Calculated properties

HSE06 with spin-orbit coupling where it matters, at 300 K predicts that rhombohedral AlSiP (space group R3m) has a valence-band DOS effective mass md* from HSE06 of 0.72 mₑ.

HSE06 with spin-orbit coupling where it matters, at 300 K gives tetragonal TiCdLi₂O₄ (space group I-42m) a valence-band DOS effective mass md* from HSE06 of 5.38 mₑ.

HSE06 with spin-orbit coupling where it matters, at 300 K gives triclinic TiZr₃Pb₄O₁₂ (space group P1) (carriers: holes) a valence-band DOS effective mass md* from HSE06 of 1.66 mₑ.

HSE06 with spin-orbit coupling where it matters, at 300 K predicts that hexagonal BeSe (space group P6₃/mmc) has a valence-band DOS effective mass md* from HSE06 of 1.14 mₑ.

HSE06 with spin-orbit coupling where it matters, at 300 K gives Bi3SbO7 (space group P-1) a valence-band DOS effective mass md* from HSE06 of 5.40 mₑ and an electron density-of-states effective mass (HSE06) of 1.58 mₑ.

HSE06 with spin-orbit coupling where it matters, at 300 K predicts that tetragonal YOF has a valence-band DOS effective mass md* from HSE06 of 8.66 mₑ.

HSE06 with spin-orbit coupling where it matters, at 300 K predicts that tetragonal In₂AgAsSe₂ (space group I-4m2) has a valence-band DOS effective mass md* from HSE06 of 0.44 mₑ.

HSE06 with spin-orbit coupling where it matters, at 300 K predicts that 2H-NbLiSe₂ (carriers: holes) has a valence-band DOS effective mass md* from HSE06 of 0.61 mₑ.

HSE06 predicts that ScInTe3 (space group Cmc21) has a valence-band DOS effective mass md* from HSE06 of 0.36 mₑ, a hole Fermi surface complexity factor (HSE06) of 0.9, a minimum effective mass of holes over all directions at the HSE06 level of 0.29 mₑ, a largest eigenvalue of the HSE06 hole effective mass tensor of 0.64 mₑ, a minimum vertical separation between the two highest valence bands near the VBM (HSE06) of 0.11 eV and an assured valence-band Fermi surface complexity factor Nv*K* from HSE06 of 0.9.

HSE06 with spin-orbit coupling where it matters, at 300 K predicts that double perovskite NbInBa₂O₆ (carriers: holes) has a valence-band DOS effective mass md* from HSE06 of 5.81 mₑ.